DFT results

Crystal; Space group; Theory; Remark; Electron effective mass m* [mₑ]
Mo3S2Se3Te; Cm; rVV10; doubtful; 0.66
PbZrSr₂O₆; #14; LDA; -; 0.49
Zr₂N₂O; #139; GGA-PBEsol; doubtful; 0.32
Tl3SeCl; C2/m; r²SCAN+rVV10; -; 0.40
Zr₃Zn₂O₈; #12; HSE06; -; 0.68
GaInSSe; #31; vdW-DF2; doubtful: it relaxed to a cell whose proportions differ from the given one's by over 8%; 0.44
Ag₂BeSiS₄; #121; PBEsol+D3; -; 0.24
Mg₂Ba₂P₂O; #139; GAM; -; 0.22
Ag₃TeF; #146; r²SCAN+D3(BJ); -; 0.49
TaCs₂OBr₄Cl; #107; GGA-PBEsol; doubtful; 1.07
ThOHF; R-3m; HSE06+D3(BJ); doubtful; 2.93
ZnAl2SeTe3; P1; TASK; -; 0.25
ZnBeTe₂; #26; GGA-PBEsol; -; 0.31
Ba2HFBr2; P-4m2; r²SCAN+rVV10; -; 0.53
AgGaP2Se6; C2; LDA; doubtful: the gap is so narrow that the bands may be inverted; 0.17
Bi₂Sn₂S₅; #8; N12; -; 0.28